Calculated properties

Crystal	Symmetry	Method	Remark	Mean electron effective mass [electron masses]
AuScO2	#166	OFR2	-	0.61
CaPb2SnTe4	#123	r²SCAN+rVV10	-	0.17
ordered GeS0.5Se1.5	#8	rVV10	-	0.46
BiSbSe3	#31	BEEF-vdW	-	0.28
AlBPSb	P3m1	DFT (LDA)	-	0.26
Sr2Mg2SeS3	Pmm2	DFT-PBEsol	-	0.47
HgPb2Cl4	#12	DFT-r2SCAN	-	0.35
CaInAlCl4F2	#5	DFT-r2SCAN	doubtful	1.45
CsKSeS	#156	DFT-PBEsol	-	0.41
SrCa2PbTe3Se	#6	r²SCAN-L	doubtful	0.31
BiAs3S6	#11	rVV10	-	0.26
Ba2SrCaTe4	#10	TASK	doubtful	0.39
GaVO4 (gallium orthovanadate)	#88	DFT-r2SCAN	-	1.90
In2Al3GaP6	#1	DFT-r2SCAN	-	0.35
YGe2TaO8	#119	DFT-HSE06	-	1.67
Ba2Al2O5	#12	DFT-PBEsol	-	0.80